Calculated properties

Crystal  Space group  System  Functional  E_surf [J m-2]
BiScRuO6  P-31c  (10-12) surface, ending in 2 O over O  r2SCAN  0.63
(110) L21 Co2NbAl surface  -  outermost layer Co2NbAl, subsurface Co2NbAl  r2SCAN  2.64